Simulation summary

Mg3HfAu4 (space group P4/mmm) by MACE-MPA-0 (machine-learned potential) -> volume 18 A^3/atom
TaCoAgAl (space group F-43m), on the lattice of TaRuAgAl by SCAN -> calculated electronic band gap 0.0 eV
BeHgPbSe4 (space group Aem2) by MACE-MPA-0 (machine-learned potential) -> bulk modulus B 20 GPa
C12H18P2O5 (space group P1), at 1.5 GPa by rVV10 -> volume 8 A^3/atom
CH6N3O4Re (space group P-1), at 6 GPa by DFT-LDA -> calculated lowest direct band-gap energy E_dir 2.937 eV
Na2TlNbO4 (space group I-42m) by r2SCAN meta-GGA -> calculated lowest direct band-gap energy E_dir 4.016 eV
Ni7AgCuSn3 (space group Imm2) by DFT (PBEsol) -> DOS within ~0.4 eV of EF 0.695 states/eV per atom
In5N2P2Sb (space group R3m) by r2SCAN meta-GGA -> lattice parameter a 3.968 Å, unit-cell parameter c 50.51 Å, theoretical density 5.682 g/cm3, average nearest-neighbor distance ⟨dNN⟩ 2.358 Å, minimum first-shell coordination distance d_min of In 2.140 Å, d_max from In to its first coordination shell 2.550 Å